Simulation summary

In2Cd3ZnP2N8 [P1]
functional: r²SCAN+D4
remark: doubtful: it includes the strain energy of another functional's geometry
mixing enthalpy with respect to Pmn21 Zn2InPN4 and Pmn21 Cd2InPN4: 13.41 meV per atom